First-principles data

r2SCAN meta-GGA predicts that vacancy-mediated germanium diffusion in niobium subnitride (Nb2N) (No. 162) (on Nb's site, paired with a vacancy of Nb) has a q_Bader(Ge) at the transition state of -0.41 e, a magnetic moment of Ge at the transition state of 0 μ_B, a transition-state relaxation volume of 0.4 Å³, a d_min(Ge-N) at the TS of 2.12 Å and a d_min(Ge-Nb) at the TS of 2.56 Å. r²SCAN+rVV10//rev-vdW-DF2 predicts that cleavage of SiH4* into SiH3* + H* on a Mo3Si(110) slab terminated by Si and pre-covered by 3.7 N(CH3)2 per nm² (1.35 nm² cell) (remark: the same calculation in rev-vdW-DF2 missed its lab check on clean surfaces' barriers; the layer rearranges into a higher form than its reference, and a lower one may exist; the search may have missed a lower arrangement of the layer) has an Ea from the adsorbed reactant of 0.46 eV, a reverse activation barrier from the separately adsorbed products of 0.17 eV, a transition-state energy referenced to the vapour-phase reactant of -0.74 eV and a change in transition-state energy from the clean surface, with both energies relative to the gas of 0.54 eV. r²SCAN molecular dynamics predicts that the recoil ejection of AlF from the surface of fluorinated α-Al2O3(0001), with 15.3 bridging F per nm², then modified (O replaced by 2 F: 2.9 per nm²) (kick along the outward normal to the group AlF as a whole, which has 5 Al-F bonds to the surface and whose Al lies 1.35 Å below the highest atom, 1.37 nm² cell at 0 K, one trajectory after a recoil of 6.767 eV, the departing fragment being the kicked atoms with any ligands that hung on them, less any that have broken away) (remark: may be off, as the trajectory didn't conserve energy well) has a fragment magnetic moment from atomic-sphere integration, t = 164.28 fs of 0.00 μ_B and a fragment magnetic moment from atomic-sphere integration, t = 221.28 fs of 0.00 μ_B. r2SCAN meta-GGA gives an In atom (bonded to 6 O; 3.84 Å from the defect) at an O vacancy with one H 3.9 Å away (charge -1; as H on metal; the missing O was bonded to 1 In, 2 Ga and 1 Zn; the metals nearest to the vacant site are Ga at 1.8 Å, In at 2.0 Å, In at 2.2 Å, Zn at 2.5 Å and In at 3.2 Å) in amorphous indium gallium zinc oxide with an atomic ratio of In:Ga:Zn = 1:2:1 (remark: not checked against measurements; a learned potential made the glass; the structure isn't a minimum in HSE06; metals trap two of the electrons, and in HSE06 such forms are almost never as stable as charge +1; without the cell's charged background, about 0.2 eV higher per unit of positive charge; with the core hole its sign may differ) an initial-state In 1s core-level shift (CLS) from the mean In binding energy in the defect-free film of -0.44 eV and an initial-state chemical shift of the In 1s XPS binding energy from the same atom's defect-free value of 0.02 eV. binary-encounter-Bethe (BEB) theory on Hartree-Fock orbitals with an ωB97M-V threshold gives gaseous S(NHMe)(NEtMe) (name: (ethylmethylamido)(methylamido)sulfur) (remark: this method missed its lab check) a peak electron-impact TICS of 18.7 Å². optB88-vdW//rev-vdW-DF2 predicts that an adlayer of vtms on Al/Cu-terminated θ-CuAl2(101) (1.88 nm² cell, vtms: vinyltrimethylsilane, SiC5H12) (remark: not checked against measurements; the surface itself rearranges; a forced packing, past saturation) has an integral adsorption energy per adsorbate at 3.7 nm⁻² (negative if bound) of -0.47 eV and an integral adsorption energy per adsorbate at 4.3 nm⁻² (negative if bound) of -0.03 eV. PBEsol on r²SCAN geometries gives Mn solute in molybdenum monocarbide (MoC) (No. 187) (rich limits set by the pure elements or spontaneous vacancies, ignoring other compounds) (remark: the same calculation in r2SCAN missed its lab check) an equilibrium activation energy for diffusion by the Mo vacancy mechanism, relative to its most stable site (Mo-rich limit) of 9.48 eV, an equilibrium activation energy for diffusion by the C vacancy mechanism, relative to its most stable site (Mo-rich limit) of 6.85 eV, an equilibrium activation energy for diffusion by the Mo vacancy mechanism, relative to its most stable site (C-rich limit) of 9.03 eV and an equilibrium activation energy for diffusion by the C vacancy mechanism, relative to its most stable site (C-rich limit) of 8.20 eV. rev-vdW-DF2 predicts that adsorbed SiH2Cl2 → adsorbed SiH2Cl + adsorbed Cl on Co/Si-terminated CoSi(100) bearing 1.3 iPr-amd ligands per nm² (1.56 nm² cell, iPr-amd: N,N'-diisopropylacetamidinate) (remark: this method missed its lab check on clean surfaces' barriers; the barrier may be too high, as the path starts above the reactants' lowest state; the clean surface's value is doubtful; the clean surface's cell may differ in width) has a change in transition-state energy from the clean surface, with both energies relative to the gas of 0.05 eV.